DFT results

CrRbS2 (C2/c)
functional: HSE06
remark: doubtful: it relaxed to a cell whose proportions differ from the given one's by over 8%
calculated E_gap: 2.17 eV

C7H7NO2S4 (P2_1/c), at 2 GPa
functional: DD-RSH-CAM
calculated E_gap: 3.07 eV

C6H8Br2N2Ni (P2/c)
functional: rVV10
calculated E_gap: 0.63 eV

Pt3SnS8 (C2/m), in the SnPt3Se8 lattice
functional: r2SCAN+rVV10
calculated E_gap: 1.15 eV